Simulation summary

According to DFT-PBEsol, tetragonal ZrCoAl₅ [#123] has a second-order elastic constant C33 of 252.3 GPa, a second-order elastic constant C44 of 73.80 GPa, a Hill-averaged Poisson ratio of 0.220, a polycrystalline P-wave velocity of 7.321 km s⁻¹, a shear sound speed (polycrystalline) of 4.389 km s⁻¹ and a Debye temperature from elastic constants of 576.0 K.
At the DFT-HSE06 level, tetragonal TaGaP [#129] (on the lattice of TaSiP) shows a theoretical energy gap of 0.0 eV.
According to LDA+U, tetragonal BaSrMoWO₈ [#119] has a second-order elastic constant C44 of 16.59 GPa, a Γ-point frequency of the computational cell's topmost phonon branch of 950.3 cm-1, an excess enthalpy over a mechanical mixture of I-4m2 BaSrMo₂O₈ and I-4m2 BaSrW₂O₈ of -0.997 meV/atom, a Hill-averaged Poisson ratio of 0.381, a polycrystalline P-wave velocity of 4.295 km s⁻¹ and a shear sound speed (polycrystalline) of 1.885 km s⁻¹.
At the PET-OMAD-S (machine-learned potential) level, Ti2AgAl3 [P3m1] shows a softest optical mode frequency at q = 0 (negative if unstable) of 53.69 cm-1.
At the DFT-PBEsol level, TaMo2 [Fd-3m] shows a volume per atom of 17 Å^3/atom.
At the DFT-PBEsol level, InGaSe2 [I4/mcm] (on the lattice of InGaTe2) (remark: doubtful) shows a softest optical mode frequency at q = 0 (negative if unstable) of -40.13 cm-1.
According to LC-ωPBE+SOC, rhombohedral Al₆BAs₇ [#160] has a theoretical minimum vertical band gap of 5.460 eV.
At the DFT-r2SCAN level, orthorhombic ordered Mg₀.₅Zn₀.₅Te [#26] (+1.2% biaxial strain in the (100) plane) shows a strain energy of 2.176 meV/atom and a direction-averaged in-plane stress σip (positive for tension) of 0.928 GPa.